Simulation summary

Task: estimate the DFT (PBE) result for a nanosheet of HfSn$_2$Te$_2$S$_3$Se.
Answer: average DOS within approximately ±0.4 eV of the Fermi level 0.223 states/eV per atom and mixing energy relative to isostructural HfSn$_2$S$_5$Se and HfSn$_2$Te$_5$Se sheets 24.32 meV per atom

Task: estimate the DFT-LDA result for As at the O position (3-fold site) in zirconium germanate (ZrGeO$_4$) (F222) (+1.5% biaxial strain in the (110) plane (indexed on the ordered cell), 1 in 20).
Answer: calculated maximum gap around the Fermi energy 1.160 eV and calculated gap between the highest occupied and lowest unoccupied levels 0.376 eV